Calculations on wurtzite zinc monosulfide in P63mc, No. 186 (under -0.5% of biaxial strain in the (0001) plane) with DFT (PBE) yield a lattice parameter along the a axis of 3.827 Å and a unit cell dimension c of 6.326 Å. In the lab, unstrained ZnS (wurtzite, P63mc) shows a = 3.84, c = 6.28 Å.
With DFT (PBE), we obtain for Nb replacing Hf in scheelite hafnium germanate (1 in 4) a lattice parameter along the a axis of 4.901 Å, a unit cell dimension c of 10.54 Å, a ⟨d⟩ from the doped site to its 8 NNs of 2.188 Å and a relative change in volume per atom of -0.902 %.